Simulation summary

RPBE//r2SCAN+rVV10 gives the reaction Al(CH3)3(g) → Al(CH3)2* + CH3* (dissociative adsorption; Al(CH3)2 goes to the N atom and CH3 to the Al atom) at two bonded surface atoms (bare Al and bare N) on clean (11-20) surface of AlN (1.07 nm² simulation cell) (remark: not checked against measurements) an E<sub>ads</sub> before reaction (negative = bound) of -1.46 eV.
r2SCAN gives an O atom (bonded to 1 In, 1 Ga and 1 Zn; 2.92 Å from the defect) at interstitial H (charge +1; as a hydroxyl; nearest metals Zn at 2.3 Å, Zn at 2.4 Å, In at 2.7 Å, In at 2.8 Å and Ga at 2.9 Å) in amorphous phase of In-Ga-Zn-O with 4:2:3 cation stoichiometry (remark: not checked against measurements; a learned potential made the glass; the structure isn't a minimum in HSE06; includes a lasting rearrangement of the glass; without the cell's charged background, about 0.2 eV higher per unit of positive charge; with the core hole its sign may differ) an initial-state O 1s core-level binding energy shift relative to the O average in the defect-free film of -0.12 eV and an O 1s BE shift (initial state only, same atom, defective minus pristine) of 0.01 eV.
r2SCAN (VASP) predicts that substitutional C solute on the P site at a coherent (111) twin boundary in InP (indium phosphide) (F-43m) (rotational twin, q = -1, referenced to the corresponding bulk site on the polar fault's low-energy side) (remark: not checked against measurements; uncertain by about 0.005 eV from the potential step across the fault) has a site energy ΔE in a hexagonal (h) stacking environment, 1.3 Å from the centre of the planar defect towards the cation-terminated face of 0.026 eV, a site energy E<sub>site</sub> in cubic (ABC) stacking at a distance of 2.1 Å from the central plane of the fault in the anion-face direction of 0.011 eV, a site energy ΔE in a cubic stacking environment, 4.7 Å from the centre of the planar defect towards the cation-terminated face of 0.016 eV and a site energy E<sub>site</sub> in cubic (ABC) stacking at a distance of 5.6 Å from the central plane of the fault in the anion-face direction of -0.001 eV.
r2SCAN on HSE06 geometries predicts that interstitial C in monoclinic ZrO2 (P21/c) (charge -1, spin 1/2, about C1 symmetry, nucleus: O with 3 Zr at 2.04 to 2.16 Å, 2.67 Å from the atom with the most spin) (remark: this charge is never the stable one; in a test radical the isotropic part was over 25% off the all-electron value) has an isotropic ¹⁷O hyperfine constant A<sub>iso</sub> of -13.9 MHz and an A<sub>dip</sub>(¹⁷O) (A∥ = A<sub>iso</sub> + 2A_dip) of -5.40 MHz.